Calculated properties

With r²SCAN, we obtain for W6MoCr (Cmmm) an elastic constant (C44) of 170 GPa, an elastic constant (C55) of 136 GPa and an elastic constant (C66) of 139 GPa.
With r2SCAN+rVV10, we obtain for cesium sodium hafnium bromide (CsNaHfBr₆) (P-31c) a calculated least direct gap of 3.91 eV and a calculated band gap with spin-orbit coupling of 3.78 eV.
Calculations on the W-Cr compound WCr₃ (P4/mmm) with r²SCAN yield a mean interband ε2 from 800 to 2500 nm of 18.
With r²SCAN, we obtain for CuF₆Ge (P2₁/c) a bulk modulus of 50 GPa.
With r2SCAN with spin–orbit coupling, we obtain for aluminum tin fluoride (AlSnF₅) (Immm) a r2SCAN gap with the coupling of 4.04 eV.
Calculations on ZrF4·3H2O (P-1) with HSE06 yield a calculated least direct gap of 7.73 eV and a calculated band gap with spin-orbit coupling of 7.65 eV.
Calculations on GeP₂Se₆ (R3) with r2SCAN+rVV10 yield an elastic constant (C11) of 78.7 GPa, an elastic constant (C12) of 20.2 GPa, an elastic constant (C13) of 1.9 GPa, an elastic constant (C33) of 32.9 GPa, an elastic constant (C44) of 6.8 GPa and an elastic constant (C14) of -0.7 GPa.
With r2SCAN+rVV10, we obtain for At₅Ba₂Cs (Immm) a quadrupole coupling size (Ba) of 23.7 MHz and a highest NQR line (Ba) of 13.2 MHz.